Simulation summary

[GGA-PBE] SnSiO4 [P2], neutral oxygen vacancy defect (VO) (site 4 of 6), 36-atom supercell, elemental reference states (remark: doubtful: it includes the strain energy of another functional's geometry): defect formation energy = 1.7 eV
[PBE+D4] GaAl3O6 [R3], neutral oxygen vacancy defect (VO) (site 1 of 2), 40-atom supercell, elemental reference states (remark: doubtful: it includes the strain energy of another functional's geometry): defect formation energy = 5.6 eV
[PET-OMat-S (machine-learned potential)] HfZrSi2O8 [I-4m2], neutral Si vacancy (site 1 of 2), 36-atom cell, from the pure elements: defect formation energy = 14.6 eV
[SCAN] hexagonal nickel monoselenide [P63/mmc], neutral antisite nickel on the selenium sublattice (NiSe), Ni-rich case, periodic cell with 32 atoms (remark: doubtful: it includes the strain energy of another functional's geometry): defect formation energy = 1.1 eV
[PBE+rVV10L] BiScAl2O6 [R3], neutral Li interstitial, 40-atom cell, from the pure elements (remark: doubtful: it includes the strain energy of another functional's geometry): defect formation energy = 1.9 eV
[GGA-PBEsol] SnPbSi2Ge4 [I-4], neutral Si interstitial, 32-atom cell, from the pure elements: defect formation energy = 2.6 eV
[GGA-PBEsol] In3GaP2As2 [Pm], neutral phosphorus interstitial (P_i), 32-atom supercell, elemental reference states: defect formation energy = 1.7 eV
[GGA-PBE] WNb3S7Se [P3m1], neutral W-on-Nb antisite (site 3 of 3), 36-atom cell, from the pure elements (remark: doubtful: it includes the strain energy of another functional's geometry): defect formation energy = 0.5 eV
[GGA-PBE] MgGePb2N4 [I-4], neutral lead vacancy defect (VPb) (site 1 of 2), 32-atom supercell, elemental reference states (remark: doubtful: it includes the strain energy of another functional's geometry): defect formation energy = 0.8 eV
[GGA-PBE] RuNiAl2 [P4/mmm], neutral antisite aluminum on the ruthenium sublattice (AlRu), 32-atom supercell, elemental reference states: defect formation energy = 1.4 eV
[r²SCAN] In3Al2P3As2 [Cm], neutral P-on-In antisite (site 2 of 3), 30-atom cell, from the pure elements: defect formation energy = 2.8 eV
[GGA-PBEsol] Bi4Sb2Te9, neutral antisite bismuth on the antimony sublattice (BiSb) in a sheet, 30-atom supercell, elemental reference states: defect formation energy = -0.3 eV
[MACE-MPA-0 (machine-learned potential)] Ge7Si [R3m], neutral Ge-on-Si antisite, 32-atom cell, Si-rich: defect formation energy = -0.1 eV
[SCAN] RuPt [P-6m2], neutral nitrogen at an interstitial site (N_i), Pt-rich case, periodic cell with 36 atoms (remark: doubtful: it includes the strain energy of another functional's geometry): defect formation energy = 0.6 eV
[PET-OMat-S (machine-learned potential)] Ti6Ni16Ge7 [Fm-3m], neutral germanium vacancy defect (VGe) (site 2 of 2), 29-atom supercell, elemental reference states: defect formation energy = 2.3 eV
[LDA] MgCdAl4O8 [F-43m], neutral oxygen vacancy defect (VO) (next to 3 Al and 1 Mg), 28-atom supercell, elemental reference states (remark: doubtful: it includes the strain energy of another functional's geometry): defect formation energy = 7.6 eV
[optB88-vdW] Ti4CN3 [R-3m], neutral nitrogen vacancy defect (VN) (site 1 of 2), 32-atom supercell, elemental reference states (remark: doubtful: it includes the strain energy of another functional's geometry): defect formation energy = 3.2 eV
[GGA-PBE] Sn3GeO8 [Immm], neutral tin vacancy defect (VSn) (site 1 of 2), 24-atom supercell, elemental reference states (remark: doubtful: it includes the strain energy of another functional's geometry): defect formation energy = 11.5 eV
[MACE-MPA-0 (machine-learned potential)] Cd6S5Se [P3m1], neutral Li interstitial, 36-atom cell, from the pure elements: defect formation energy = -0.7 eV
[AM05] rocksalt indium(II) telluride, neutral tellurium vacancy defect (VTe), In-rich case, periodic cell with 32 atoms (remark: doubtful: it includes the strain energy of another functional's geometry): defect formation energy = 0.8 eV
[SevenNet-l3i5 (machine-learned potential)] Al3GaSb4 [P-43m], neutral antisite antimony on the aluminum sublattice (SbAl), 32-atom supercell, elemental reference states: defect formation energy = 1.4 eV
[GGA-PBEsol] Mg3Zn2O5 [R-3m], neutral oxygen vacancy defect (VO) (next to 6 Mg), 40-atom supercell, elemental reference states: defect formation energy = 6.8 eV
[GGA-PBEsol] wurtzite MgS [P63mc], neutral Mg interstitial, under +1.6% of biaxial strain in the (0001) plane, 36-atom cell, S-rich: defect formation energy = 6.1 eV
[r²SCAN] HfZrSe4 [P-3m1], neutral Zr vacancy, 36-atom cell, from the pure elements (remark: doubtful: it includes the strain energy of another functional's geometry): defect formation energy = 8.0 eV